DFT results

Crystal; Symmetry; Theory; net magnetic moment μ [μ_B/atom]
Pb2ZrO5; P21/m, no. 11; r²SCAN+rVV10; 0.00